Calculated properties

[MS-PBEl] Cd-Au-Ag compound Cd3Au3Ag2 in C2/m, No. 12 (remark: doubtful: it includes the strain energy of another functional's geometry): mixing energy relative to Au3Ag and Cd3Ag in the Cmmm structure = -114.7 meV/atom